Computed values

DFT-HSE06 predicts that a vacant O site near the interface of SiO2 on Si3N4 (4.0 Å into the amorphous SiO2 from interface 1, at a site bonded to 2 Si) (remark: one site in one model; shallow levels aren't counted) has a stable charge across the gap of amorphous Si3N4 of 0.00 e.